DFT results

Ta4CrCo7 in #5 (middle impurity pair) was studied in PBEsol, where its d_min(Cr–Cr) equals 4.111 Å.